DFT results

Compound	Theory	Calculated energy gap of the bottom layer [eV]	Calculated energy gap of the top layer [eV]
bilayer with InSe on top of PtTeS	HSE06 with r2SCAN's spin-orbit shift	1.230	2.388